Substitutional molybdenum on the tantalum site in B-tantalum pentoxide (C2/c) (in the growth limit that most favours this defect) was studied in r2SCAN with HSE06 band edges, where its formation energy in the +1 charge state with the Fermi level at the valence band maximum equals -2.37 eV, its formation energy in the 0 charge state with the Fermi level at the valence band maximum equals 0.67 eV, its formation energy in the -1 charge state with the Fermi level at the valence band maximum equals 4.17 eV, its formation energy in the -2 charge state with the Fermi level at the valence band maximum equals 7.83 eV and its formation energy in the -3 charge state with the Fermi level at the valence band maximum equals 12.40 eV.

Within r2SCAN+rVV10 with HSE06 band edges, a silver-site vacancy in ordered AgIn0.5Al0.5Se2 (I-4) (Wyckoff 2c, x = 0, y = 0.5, z = 0.25, in the chemical potential limit that most favors the defect) is found to have a formation energy in the 0 charge state with the Fermi level at the valence band maximum of 0.88 eV and a formation energy in the -1 charge state with the Fermi level at the valence band maximum of 0.97 eV.